Task: estimate the PBEsol ΔSCF on r2SCAN+rVV10 geometries result for a surface Mo atom (bonded to 10 Mo, and to In of the adsorbate; level with the adsorbate-free surface's top heavy atom; one of 4 alike) beside reacted InMe3 (split into CH3In (on Mo) and 2 × CH3 (on Mo)) on Mo(110) (clean surface) (coverage 0.89 per nm²) (remark: its lab check passed, but had no case like this; other products may be lower).
Answer: Fermi-referenced Mo 3d5/2 XPS binding energy calibrated to a single measured peak 227.57 eV and ΔBE(Mo 3d5/2) vs. the substrate peak -0.33 eV